Computed values

Compound  Symmetry  Theory  Calculated band gap [eV]
La<sub>2</sub>Pt<sub>2</sub>O<sub>7</sub>  Fd-3m, No. 227  r2SCAN meta-GGA  1.25
Ba<sub>2</sub>Sc<sub>4</sub>Pt<sub>3</sub>Sb<sub>4</sub>S<sub>2</sub>  P-4m2, No. 115  r2SCAN meta-GGA  0.00
SrBe4O5  Cmm2  r2SCAN meta-GGA  3.91
K2CuSiO4  Pca21  r2SCAN meta-GGA  0.71